We ran r2SCAN molecular dynamics on the recoil ejection of Cl from the surface of H-terminated Si(110) (one H per surface Si) after addition of 2.4 HCl per nm² (PKA: Cl with 1 Cl–Si bond to the surface, depth from topmost atom: 1.01 Å, E_PKA = 9.322 eV, direction: outward normal, cell: 1.25 nm², temperature: 0 K, one trajectory) and found that its rise of the Cl (at 7.6 fs) is 0.54 Å, its rise of the Cl (at 15.4 fs) is 1.08 Å, its rise of the Cl (at 22.2 fs) is 1.52 Å, its rise of the Cl (at 30.88 fs) is 2.05 Å, its rise of the Cl (at 40.28 fs) is 2.57 Å and its rise of the Cl (at 50.56 fs) is 3.08 Å.